{"compound": "amorphous Al2O3 with 7.2 OH/nm²", "system": "reaction C8H17S* → C8H16 + SH* at a full inhibitor layer of 1-octanethiol (bound by OctSH + OH* → C8H17S* + H2O; 4.5 per nm²), lateral cell area: 1.11 nm²", "method": "transition-state theory on optB88-vdW//r2SCAN+rVV10", "remark": "r2SCAN+rVV10 missed its lab check on layers' densities and losses; one patch of a glass that a learned potential made; the loss may only thin the layer; the slab has a lower form; with estimated vibrations", "log10 of the net rate per site in s⁻¹ at 150 °C, ignoring competing reactions": -11.2, "log10 of the net rate per site in s⁻¹ at 250 °C, ignoring competing reactions": -6.4, "log10 of the net rate per site in s⁻¹ at 350 °C, ignoring competing reactions": -3.2, "log10 of the net rate per site in s⁻¹ at 450 °C, ignoring competing reactions": -0.9}